First-principles data

PBEsol predicts that orthorhombic Fe5Ge2 in Ibam, No. 72 (-1% biaxial strain in the (001) plane) has an average DOS within approximately ±0.4 eV of the Fermi level of 0.890 states/eV per atom, an electron spin polarization in an energy window around E_F of -8.34 %, a max. atomic spin moment m_s of 2.338 Bohr magnetons, an E_strain of 1.644 meV/atom and a mean biaxial stress (tension positive) of -2.542 GPa.

LDA predicts that In6PBi2Sb3 in Cm has an average DOS within approximately ±0.4 eV of the Fermi level of 0.109 states/eV per atom.

LDA predicts that trigonal Mo3VS3Se5 in P3m1, No. 156 has an average DOS within approximately ±0.4 eV of the Fermi level of 0.305 states/eV per atom, an electron spin polarization in an energy window around E_F of -4.76 % and a max. atomic spin moment m_s of 0.368 Bohr magnetons.

LDA gives trigonal PtSn2Nb2S10 in P-3m1, No. 164 (at 6 GPa) an average DOS within approximately ±0.4 eV of the Fermi level of 0.278 states/eV per atom.